DFT results

With ωB97M-V/SMD//B3LYP-D4, we obtain for the reaction of HCl with HfF3–OHf(OH)3 (model compound for HfO2) that cleaves the Hf–O linkage in aqueous solution (3 more waters included explicitly, 1 mol dm⁻³ etchant with its components already associated, metal first takes up the new ligand) (remark: this method missed its lab check; the metal has fewer neighbors than in many solids, so may react far more easily than its film; the metal may hold too few waters; ωB97M-V's barriers on metals are below measured ones; forms with a further bridge, which can be much lower, were left out) a Δ‡G at 25 °C (greatest increase from the reactants or any preceding local minimum) of 65.8 kJ/mol and a log10 of the Eyring rate constant per bond (s⁻¹) at 25 °C and 1 M preassociated etchant of 1.3.

With HSE06 on r²SCAN geometries, we obtain for a Zn atom (bonded to 4 O; 3.91 Å from the defect) at interstitial H (charge -1; as H on metal; nearest metals Zn at 1.7 Å, Zn at 1.8 Å, Zn at 1.9 Å, Zn at 2.4 Å and Ga at 3.1 Å) in amorphous mixed oxide of indium, gallium and zinc in the atomic proportions 1:3:6 (remark: such values missed their lab check; a learned potential made the glass; usually not the lowest form at this charge; includes a lasting rearrangement of the glass) a ⁶⁷Zn quadrupole coupling constant (C_Q) of -18.0 MHz.

With LAK on r²SCAN geometries, we obtain for an O atom (bonded to 4 Zn; 2.52 Å from the defect) at an O vacancy holding two H (charge +2; as one H on metal and a hydroxyl; the missing O was bonded to 4 Zn; nearest metals Zn at 1.7 Å, Zn at 2.0 Å, Zn at 2.2 Å, Zn at 2.6 Å and In at 3.1 Å) in amorphous In-Zn-O with In:Zn = 1:5 (remark: such values missed their lab check; a learned potential made the glass; includes a lasting rearrangement of the glass; the sign means little, as η is near 1) a NQCC C_Q for ¹⁷O of 1.22 MHz.

With LAK on r²SCAN geometries, we obtain for a Zn atom (bonded to 5 O; 3.72 Å from the defect) at an O vacancy (charge 0; the missing O was bonded to 2 In and 1 Zn; nearest metals In at 1.8 Å, Zn at 2.0 Å, In at 2.1 Å, In at 3.5 Å and Ga at 3.5 Å) in amorphous mixed oxide of indium, gallium and zinc in the atomic proportions 4:2:3 (remark: such values missed their lab check; a learned potential made the glass) a ⁶⁷Zn quadrupole coupling constant (C_Q) of 21.7 MHz.

With r²SCAN+rVV10, we obtain for wurtzite ZnO with Se on 4.17% of the anion sites (stress-free, Zn48O46Se2 cell, uniform polarization reversal through the layered hexagonal structure) (remark: this method missed its lab check; real films switch at far lower fields) a forward intrinsic coercive field (maximum-slope estimate from the switching path) of 21.8 MV/cm and an Ec,int from the path's maximum slope, backward direction of 21.8 MV/cm.

Calculations on a defect pair of a Sn-on-Hf substitution and a Ta-on-Hf substitution in monoclinic hafnium oxide in #14 (q = 0, S = 1/2, approximately C1 symmetry) with PBEsol on HSE06 geometries (remark: this charge is never the stable one) yield a N↑ − N↓ summed over all Hf atoms of 0.09 electrons, a N↑ − N↓ summed over all O atoms of 0.49 electrons, a N↑ − N↓ summed over all Sn atoms of 0.32 electrons and a N↑ − N↓ summed over all Ta atoms of 0.10 electrons.

With rev-vdW-DF2, we obtain for MoCp2Cl2 adsorbed on Mo(110) precovered with 11.4 H per nm² (simulation cell of 1.75 nm² in the surface plane) (remark: this method missed its lab check on clean surfaces; an adsorbed state may be short-lived) an energy of adsorption (negative = exothermic) of -2.32 eV.

Calculations on atomic O on the Al-terminated γ-TiAl(110) surface (indices of the four-atom cell, the most weakly bound atom of an adsorbed layer of 10.2 O atoms/nm² (7 per cell), with the others left on the surface, most stable site) with rev-vdW-DF2 yield a height of the oxygen atom over the uppermost atoms of the pristine surface of 0.05 Å, a r(O–nearest Al) of 1.88 Å, a r(O–nearest Ti) of 2.15 Å, a minimum separation between this O and the remaining O adatoms of 2.84 Å and a Bader charge of the oxygen atom of -1.59 e.

Calculations on a defect pair of a La-on-Hf substitution and a La-on-Zr substitution in ordered Hf0.5Zr0.5O2 in #7 (polar orthorhombic phase, Hf and Zr in alternate (001) planes, charge -1, spin 1/2, about C1 symmetry, nucleus: La with 8 O at 2.21 to 3.02 Å, part of the defect, 4.71 Å from the atom with the most spin) with PBEsol on HSE06 geometries (remark: this charge is never the stable one; the defect's images may have set the spin's place; the isotropic part lacks core polarization) yield an isotropic hyperfine constant a_iso of ¹³⁹La of 22.8 MHz and an anisotropic HF constant b of ¹³⁹La (defined by A∥ = a + 2b) of 18.6 MHz.

With HSE06 on r²SCAN geometries, we obtain for a Zn atom (bonded to 4 O at 2.00 to 2.07 Å) in amorphous mixed oxide of indium, gallium and zinc in the atomic proportions 3:1:1 (melt-quench model no. 5, without defects) (remark: such values missed their lab check; a learned potential made the glass) a ⁶⁷Zn quadrupole coupling constant (C_Q) of 9.5 MHz.

Calculations on In substituting for Ga at the P core of a 90° Shockley partial in GaP (gallium phosphide) in #216 (Burgers vector 1/6⟨112⟩, line along ⟨110⟩, glide plane (111), core structure: glide set, with the double-period reconstruction, one defect per 15.4 Å of line) with DFT (r2SCAN) yield a dNN(In) at the dislocation core, q = -2 of 2.55 Å, a q_Löwdin(In) at the dislocation core, defect charge q = -2 of 0.32 e, a distance of the lowest-energy site from the dislocation core centre, charge state -2 of 0.6 Å and an excess Voronoi volume of its most stable site in the clean dislocation core, for charge state -2 of 4.0 %.

Calculations on an O atom (bonded to 2 In and 1 Ga at 1.81 to 2.35 Å) in amorphous In-Ga-O with In:Ga = 1:2 (melt-quench model no. 7, without defects) with DFT (r2SCAN) (remark: such values missed their lab check; a learned potential made the glass; the sign means little, as η is near 1) yield a NQCC C_Q for ¹⁷O of 4.63 MHz and an asymmetry parameter η of the electric field gradient tensor of 0.93.